Computed values

Within r2SCAN shifted to the HSE06 gap, tetragonal Fr4PtS (P4/mmm) is found to have a RI (long-wavelength limit) of 2.17, an ε∞ of 4.72, an index of refraction n for 589 nm light of 2.42, a long-wavelength Δn of 0.013, a Δn at 589 nm of 0.034 and an absorption threshold for vertical transitions at α = 1 μm⁻¹ of 1.96 eV.